Co3NiSe2S6 (C2/m) by DFT (r2SCAN) (remark: doubtful: it includes the strain energy of another functional's geometry) => energy of mixing from Co3NiSe8 and Co3NiS8 in the C2/m structure 4.707 meV/atom